Simulation summary

compound & space group & system & functional & result & expt. \\
\hline
L12 ZrAl$_3$ & No. 221 & - & DFT-r2SCAN & average DOS within approximately ±0.2 eV of the Fermi level 0.435 states/eV per atom; Hill shear modulus 74.65 GPa; E$_{Hill}$ 183.1 GPa; C11 197.4 GPa; C12 68.68 GPa; C44 82.40 GPa & ZrAl3 (phase not stated): Young's modulus 196 GPa (phase of the measured sample not explicitly stated) \\
Hf1 Se1 Ta1 Te3 & No. 6 & +2% biaxial strain in the (001) plane, other dimensions held & r²SCAN+rVV10 & average DOS within approximately ±0.2 eV of the Fermi level 0.457 states/eV per atom; energy relative to the unstrained structure 7.711 meV/atom; mean biaxial stress (tension positive) 2.110 GPa & - \\
Au2 Mn1 Sn1 & No. 225 & - & DFT (LDA) & average DOS within approximately ±0.2 eV of the Fermi level 0.349 states/eV per atom; average v$_F$ 6.965 10⁵ m/s; spin polarisation near the Fermi level -30.54 %; largest local magnetic moment (spin contribution) 3.667 μ_B; magnetocrystalline anisotropy K per atom (K > 0 for an easy axis) 0.000 meV/atom; magneto-crystalline anisotropy energy (MAE) per volume (positive values favour an easy axis) 0.000 MJ/m³ & - \\
Ni2 Rh1 W1 & No. 123 & on the lattice of TaRhNi2 & DFT (LDA) & average DOS within approximately ±0.2 eV of the Fermi level 1.366 states/eV per atom; average v$_F$ 2.179 10⁵ m/s; largest local magnetic moment (spin contribution) 0.000 μ_B & - \\
Au1 Cu1 Sc3 & No. 10 & - & DFT-r2SCAN & average DOS within approximately ±0.2 eV of the Fermi level 0.782 states/eV per atom & - \\
N4 Ti3 V1 & No. 65 & - & DFT-PBEsol & average DOS within approximately ±0.2 eV of the Fermi level 0.469 states/eV per atom & - \\
Pd3 Zr1 & No. 221 & - & rev-vdW-DF2 & average DOS within approximately ±0.2 eV of the Fermi level 0.409 states/eV per atom; average v$_F$ 2.564 10⁵ m/s; Hill shear modulus 84.99 GPa; E$_{Hill}$ 221.1 GPa; C11 272.9 GPa; C12 141.0 GPa & - \\
In2Au2Sn3 & I4/mmm & +1.5% uniaxial strain along [010] & mBEEF & average DOS within approximately ±0.2 eV of the Fermi level 0.405 states/eV per atom & - \\